Simulation summary

tetragonal yttrium disilicide, neutral vacancy on the Y sublattice, Y-rich by DFT-r2SCAN → E$_{form}$ 3.1 eV
Sr$_{2}$CrN$_{3}$ [P-1], (001)-oriented surface, N termination above Sr by DFT-r2SCAN → directionally averaged tensile surface stress 1.0 N/m
MgHf$_{2}$Pt$_{2}$ [P4/mbm], (110)-oriented surface, 2 Mg termination above Hf and, on the other side, Hf termination above Pt by DFT-r2SCAN → average surface energy of the two slab faces 1.86 J m-2, mean surface stress (f$_{xx}$ + f$_{yy}$)/2 (tension positive) 0.7 N/m
NdPS [Pnma], H in an interstitial position, in the growth that favours it most by r2SCAN with HSE06 band edges → E$_{f}$(q = +1, E$_{F}$ = E$_{VBM}$) 0.55 eV, E$_{f}$(q = 0, E$_{F}$ = E$_{VBM}$) 1.29 eV, E$_{f}$(q = -1, E$_{F}$ = E$_{VBM}$) 2.60 eV
4H-silicon carbide, complex formed by a Cl-for-C substitution and N in an interstitial position by DFT-r2SCAN (remark: N_i can rearrange into a lower defect) → binding energy E$_{b}$ ((Cl$_{\mathrm{C}}$–N$_{\mathrm{i}}$)$^{0}$ formed from Cl$_{\mathrm{C}}^{+}$ + N$_{\mathrm{i}}^{-}$, energy cost of separating the pair) 2.63 eV, binding energy E$_{b}$ ((Cl$_{\mathrm{C}}$–N$_{\mathrm{i}}$)$^{-}$ formed from Cl$_{\mathrm{C}}^{0}$ + N$_{\mathrm{i}}^{-}$, energy cost of separating the pair) 2.13 eV
Ag2SnSe2S [Cmc21], Al on Sn's site, in the growth that favours it most by r2SCAN+rVV10 with HSE06 band edges → E$_{f}$(q = 0, E$_{F}$ = E$_{VBM}$) 0.81 eV, E$_{f}$(q = -1, E$_{F}$ = E$_{VBM}$) 1.00 eV
NiAs-type MgTe [P63/mmc], (10-12) surface, ending in Te over 2 Mg, from the bulk band edges by DFT-HSE06 → ionisation energy 5.3 eV
RhSbS3 [Pnma], Cl on S's site, site 4c at 0.17 0.25 0.49, in the growth that favours it most by r2SCAN with HSE06 band edges → E$_{f}$(q = +1, E$_{F}$ = E$_{VBM}$) 0.05 eV, E$_{f}$(q = 0, E$_{F}$ = E$_{VBM}$) 1.28 eV, E$_{f}$(q = -1, E$_{F}$ = E$_{VBM}$) 2.56 eV
silver tantalate [R-3c], vacancy on the Ta sublattice by r2SCAN with HSE06 band edges (remark: further charges may be stable) → no. of unpaired e⁻ (charge +3) 4, no. of unpaired e⁻ (charge -3) 2, no. of unpaired e⁻ (charge -5) 0.00
pyrite-type GeN2 [Pa-3], (110) surface, ending in N over Ge2N2, from the bulk band edges by DFT-HSE06 → ionisation energy 6.4 eV
Cu$_{2}$CdGeTeSe$_{3}$ [Cm], N-for-Se substitution, site 2a at 0.89 0 0.75 by r2SCAN+rVV10 with HSE06 band edges → acceptor ionization energy (0/-) 0.04 eV, transition level ε(0/-) measured down from the CBM 0.76 eV
theta-Al2O3 [C2/m], Ga on Al's site next to a vacancy of O by DFT-HSE06 (remark: shallow levels aren't counted) → q$_{min}$ (most negative stable charge) -2 e